Computed values

PET-OMat-S (machine-learned potential) predicts that SiIn (space group I-4m2) has a formation enthalpy of 0.43 eV per atom.

DFT-HSE06 predicts that NiK2H4 (space group I4/mmm) (remark: doubtful: it includes the strain energy of another functional's geometry) has a formation enthalpy of -0.12 eV per atom.

DFT-HSE06 predicts that MnNb3 (space group P4/nmm) (remark: not the ground state) has a formation enthalpy of 0.06 eV per atom.

DFT-PBEsol predicts that Co2ScBa3O9 (space group P-3m1) (remark: doubtful) has a formation enthalpy of -2.17 eV per atom.

DFT (LDA) predicts that Co2BaGe (space group P6_3/mmc) (remark: doubtful: it includes the strain energy of another functional's geometry) has a formation enthalpy of -0.16 eV per atom.

DFT-r2SCAN gives ScSe2 (space group Pmmn) a formation enthalpy of -1.45 eV per atom.

DFT-r2SCAN predicts that Sr4TeSe3 (space group P4/mmm) has a formation enthalpy of -2.27 eV per atom.

GAM predicts that Zr6NiIn2 (space group P-62m) has a formation enthalpy of -0.22 eV per atom.

BEEF-vdW predicts that Ga2Co3Mn (space group P-3m1) (remark: doubtful: it includes the strain energy of another functional's geometry) has a formation enthalpy of -0.24 eV per atom.

BEEF-vdW predicts that LuSbO4 (space group I4_1/a) has a formation enthalpy of -2.37 eV per atom.

WC predicts that PdPt2NiSi4 (space group Pm) (remark: doubtful: it includes the strain energy of another functional's geometry) has a formation enthalpy of -0.62 eV per atom.

PET-MAD-S 1.6 (machine-learned potential) gives KLiAgF6 (space group P-31c) a formation enthalpy of -1.97 eV per atom.

N12 gives GaCoIrV (space group F-43m) a formation enthalpy of -0.47 eV per atom.

DFT-r2SCAN predicts that GaPtLaO6 (space group P312) has a formation enthalpy of -1.78 eV per atom.

DFT-PBEsol gives RuLiO3 (space group P2_1/m) a formation enthalpy of -1.29 eV per atom.

DFT-HSE06 predicts that Al2Pt4MnV (space group P4mm) (remark: doubtful: it includes the strain energy of another functional's geometry) has a formation enthalpy of -1.00 eV per atom.

optPBE-vdW gives AlCo2RuC (space group P4/mmm) a formation enthalpy of -0.21 eV per atom.

r2SCAN+D3(BJ) predicts that Pt2Sn2TaS10 (space group C2/m) has a formation enthalpy of -0.64 eV per atom.

DFT-PBEsol predicts that Zn4Pd4La3 (space group Immm) has a formation enthalpy of -0.67 eV per atom.

DFT-PBEsol gives YZrGe (space group I4/mmm) a formation enthalpy of -0.77 eV per atom.

DFT-HSE06 predicts that RbNa2TcO4 (space group I-4) (remark: doubtful: two programs disagree under PBEsol) has a formation enthalpy of -1.56 eV per atom.

SOGGA gives Al3Zn5La2 (space group P-4m2) a formation enthalpy of -0.35 eV per atom.

MACE-MPA-0 (machine-learned potential) gives SnIn4Ni3 (space group P4mm) a formation enthalpy of -0.06 eV per atom.

LAK predicts that Rh3Zn2Sb (space group P-3m1) (remark: doubtful: it includes the strain energy of another functional's geometry) has a formation enthalpy of -0.45 eV per atom.